Computed values

| Crystal | Space group | Case | Theory | Remark | Average high-frequency dielectric constant | Long-wavelength index of refraction (isotropic average) |
|---|---|---|---|---|---|---|
| Cd2ZnS2Se | Imm2 | -3.6% uniaxial strain along [010], other dimensions held | DFT (PBEsol) | doubtful | 6.739 | 2.596 |